DFT results

Crystal; Space group; System; Theory; Remark; Activation energy for Hf-vacancy-mediated diffusion at equilibrium under Hf-rich conditions, referenced to the most stable site [eV]; Equilibrium activation energy for diffusion by the Hf vacancy mechanism, relative to its most stable site (C-rich limit) [eV]
C1 Hf1; Fm-3m, no. 225; Mn solute, element-rich limits at μi = μi(pure element) or where a vacancy formation energy reaches zero, other compounds neglected; DFT (r2SCAN); "this method missed its lab check; this route is in doubt"; 12.35; 10.91